## AlPtSc₂ (Fm-3m, No. 225)
r²SCAN results
bulk modulus: 114 GPa

## Hf₂ScN (Immm, No. 71)
r²SCAN results
volume: 18 Å³/atom

## WMnCa₂O₆ (P2₁/c, No. 14)
r2SCAN+U results
computed least direct gap: 2.27 eV

## ruthenium tetraboride (P4₂/nmc, No. 137)
r²SCAN results
energy of formation: 0.0 eV/atom

## Pd₅As₃ (P2₁/m, No. 11)
r2SCAN+rVV10 results
energy of formation: -0.3 eV/atom

## Tc₂Ti₃ZrSr₆O₁₈ (P2₁/c, No. 14)
r2SCAN+U results
density: 5.53 g/cm³
energy above competing phases: 11 meV/atom

## RuAg₃Cl₆ (R-3, No. 148)
r2SCAN+rVV10 results
density: 4.93 g/cm³
energy above competing phases: 19 meV/atom
cohesive energy: 3.12 eV/atom

## Mg7ZnCo8N8 (P-4m2)
r²SCAN results
energy of formation: -0.3 eV/atom

## Mn₃MoHf₂ (P6₃/mmc, No. 194)
r²SCAN results
largest atomic moment: 2.84 μB
magnetisation: 0.00 T
size of the spin polarisation at Fermi level: 0.00 %
lead of parallel spins over the best other order: -61 meV per magnetic atom

## Zr₂Mn₂YLi₃N₆ (P3m1, No. 156)
r²SCAN results
shear modulus: 83 GPa
Young's modulus: 209 GPa

## Al₄Ni₃Fe (Im-3m, No. 229)
r²SCAN results
density: 5.97 g/cm³
energy above competing phases: 0 meV/atom
cohesive energy: 4.71 eV/atom
states at Fermi level: 0.30 per eV per atom

## FeBi₂O₆ (P-3, No. 147), double counting: following, bands: pbesol, kelvin: 600
PBEsol+DMFT at 600 K, paramagnetic results
gap of the paramagnet by DMFT: 0.0 eV
paramagnet's largest lasting local moment along one axis by DMFT: 4.61 μB
largest instantaneous local moment along one axis by DMFT: 4.65 μB